crystal & space group & functional & shear modulus [GPa] & Young's modulus [GPa] & Poisson ratio & density [g/cm³] & hydrostatic bulk modulus [GPa] & universal anisotropy index \\
\hline
RuAl₁₂ & #204 & r2SCAN & 69.2 & 169 & 0.22 & 3.39 & 101 & 0.06 \\
La₄YAs₅ & #87 & r2SCAN+rVV10 & 46.3 & 115 & 0.24 & 5.95 & 73.7 & 0.74 \\
CdAl₂Cl₈ & #7 & r2SCAN+rVV10 & 7.3 & 18.7 & 0.28 & 2.59 & 13.3 & 0.38 \\
SrNiS₂ & #129 & r2SCAN & 27.1 & 70.4 & 0.30 & 4.31 & 58.2 & 1.5 \\
BaLaAu₂Sn₂ & #164 & r2SCAN & 26.8 & 69.3 & 0.29 & 8.64 & 50.6 & 1.0 \\
Sc₂Mn₅B₄ & #69 & r2SCAN & 85.2 & 218 & 0.28 & 5.37 & 161 & 0.48 \\
Lu2Ir3Si5 & Ibam & r2SCAN & 64.7 & 174 & 0.34 & 11 & 181 & 0.60 \\
alpha-ethanedioic acid & - & r2SCAN+rVV10 & 18.1 & 43.2 & 0.19 & 2.08 & 23.3 & 1.6 \\
NbMnGe & P-62m & r2SCAN & 90.3 & 226 & 0.25 & 7.93 & 153 & 0.43 \\
Sr₂Ir₂GaSn₃ & #8 & r2SCAN & 34.5 & 88.4 & 0.28 & 8.65 & 63.4 & 0.93 \\
Ba₈In₈O₁₉ & #8 & r2SCAN & 41.6 & 109 & 0.31 & 6.34 & 96.1 & 0.23 \\
C₂H₁₃B₁₁KNO & #12 & r2SCAN+rVV10 & 7.1 & 18.4 & 0.30 & 1.36 & 14.6 & 2.6 \\